Computed values

r2SCAN meta-GGA predicts that the O_C–P_Si pair in 4H-silicon carbide (4H polytype, charge state +1, point group Cs) has a ⟨d(O–Si)⟩ over 3 Si neighbors of the defect O of 1.808 Å, a ⟨d(P–C)⟩ over 3 C neighbors of the defect P of 1.848 Å and a total spin moment m_spin of 0 Bohr magnetons.